Calculated properties

Within HISS, zincblende cobalt mononitride (9 GPa) is found to have a computed VBM–CBM gap of 0.0 eV.

In3Al2P2Sb3 (space group R3m) (+3% uniaxial strain along [1-100], other dimensions held) was studied in HSEsol, where its computed VBM–CBM gap equals 0.0 eV.

tetragonal AlGa₂As₃ (space group I4̄m2, No. 119) was studied in GW (G₀W₀@r2SCAN), where its computed VBM–CBM gap equals 1.9 eV.

Ta2NbWCu2 (space group Cmmm) was studied in HSE, where its computed VBM–CBM gap equals 0.0 eV.

Within HSE, tetragonal AgCs₅O₂Te (space group P4/mmm, No. 123) is found to have a computed VBM–CBM gap of 2.2 eV.

Within AM05, rhombohedral Ga₅N₂P₂Sb (space group R3m, No. 160) is found to have a computed VBM–CBM gap of 0.0 eV.

Within HSE, orthorhombic nickel monoaluminide (space group Amm2, No. 38) (lattice fixed to that of AgAl) is found to have a computed VBM–CBM gap of 0.0 eV. Measurements on unstrained NiAl (CsCl structure, Pm-3m) find a band gap of 0 eV (metallic, no gap).

Within LDA, cubic ordered PtAl₀.₂₅Ga₀.₇₅ (space group Im3̄m, No. 229) is found to have a computed VBM–CBM gap of 0.0 eV.

tetragonal Al₂BSb₃ (space group I4̄m2, No. 119) was studied in LDA (remark: doubtful: the gap is so narrow that the bands may be crossed or inverted), where its computed VBM–CBM gap equals 0.1 eV.

Within GGA-PBEsol, monoclinic RuNb₃CN₃ (space group Pm, No. 6) is found to have a computed VBM–CBM gap of 0.0 eV.

Within r2SCANh, rhombohedral magnesium zirconate (space group R3̄, No. 148) (lattice fixed to that of MgTiO₃) is found to have a computed VBM–CBM gap of 6.0 eV.

CsVI6 (space group C2/m) was studied in TASK, where its computed VBM–CBM gap equals 0.0 eV.

Within HSE06+D3, Sr2SI2 (space group P-3m1) is found to have a computed VBM–CBM gap of 3.9 eV.

Au4CuSi (space group Cmmm) was studied in SCAN+rVV10, where its computed VBM–CBM gap equals 0.0 eV.

Pb4Zn2S3Se3 (space group C2/m) (on the lattice of Pb4Sn2S3Se3) was studied in HSE12s+SOC, where its computed VBM–CBM gap equals 0.8 eV.

trigonal Al₂GaBP₄ (space group P3m1, No. 156) was studied in optB88-vdW, where its computed VBM–CBM gap equals 0.8 eV.

Within PBEsol+DMFT, Ir7Rh2 (space group P-31m) is found to have a computed VBM–CBM gap of 0.0 eV.

Within r²SCAN, orthorhombic CSi₁₁ (space group Pmm2, No. 25) is found to have a computed VBM–CBM gap of 0.0 eV.

Within HSE, cubic Cu₃AsS₄ (space group P4̄3m, No. 215) (ε_biax = +3% in the (111) plane, all other strains zero) (remark: doubtful) is found to have a computed VBM–CBM gap of 0.4 eV. When unstrained Cu3AsS4 (phase not stated) is measured, the band gap is 1.24 eV (298 K).

tetragonal silicon disulfide was studied in HSEsol, where its computed VBM–CBM gap equals 4.1 eV.

Within rMGGAC, trigonal Hg₂MgSTe₂ (space group P3m1, No. 156) is found to have a computed VBM–CBM gap of 1.0 eV.

monoclinic ordered Sn₂.₅Ge₀.₅Si₂C (space group Cm, No. 8) (ε_biax = +2% in the (001) plane, all other strains zero) was studied in HSEsol, where its computed VBM–CBM gap equals 0.0 eV.

tetragonal KN3 (space group I4/mcm) (-3% uniaxial strain along [100]) was studied in DD-r2SCANH, where its computed VBM–CBM gap equals 7.6 eV.

Within HSE12s, tetragonal Ca₆La₃SrBa₂ (space group I4mm, No. 107) is found to have a computed VBM–CBM gap of 0.0 eV.

trigonal WAl₂O₆ (space group P3̄1m, No. 162) (biaxial ε_∥ = -2.4%, (0001) plane) was studied in DD-r2SCANH, where its computed VBM–CBM gap equals 4.7 eV.

B-tantala was studied in HSE, where its computed VBM–CBM gap equals 4.7 eV. In the lab, Ta2O5 (phase not stated) shows a band gap of 4.0 eV (approximate).

tetragonal Al₃P₂As (space group I4̄m2, No. 119) (1 GPa) was studied in LDA, where its computed VBM–CBM gap equals 1.4 eV.

CdTi (space group P-6m2) (on the lattice of MgTi) was studied in r2SCAN+rVV10, where its computed VBM–CBM gap equals 0.0 eV.

Within WC, YZr3N4 (space group Cmmm) is found to have a computed VBM–CBM gap of 0.0 eV.

Within LDA, tetragonal Nb₂YGe₂ (space group I4/mmm, No. 139) (lattice fixed to that of YV₂Ge₂) is found to have a computed VBM–CBM gap of 0.0 eV.

Within HSEsol, Zr2TiS3Se3 (space group R3) is found to have a computed VBM–CBM gap of 0.9 eV.

Within HISS, trigonal SnTiS₄ (space group P3m1, No. 156) is found to have a computed VBM–CBM gap of 1.6 eV.